DFT results

crystal; space group; system; theory; remark; density of states within about 0.4 eV of the Fermi level [states/eV per atom]
ZnMnAsO; P4mm; neutral arsenic self-interstitial, cell size N_atoms = 32; r2SCAN+rVV10; doubtful; 0.267
Hf₃ZrIn₃; P6₃/m; neutral zirconium self-interstitial, cell size N_atoms = 28; GGA-PBEsol; -; 0.739